When the (1 1 0) surface of FeCo2Pd intermetallic (P4mm, #99) (film thickness 5.6 Å) is calculated with PBE, the surface energy is 2.00 J/m².

We ran LDA on the (1 1 0) surface of TiNbRu2 intermetallic (Fm-3m, #225) (film thickness 6.6 Å) and found that its density of states within about 0.2 eV of the Fermi level is 0.713 states/eV per atom.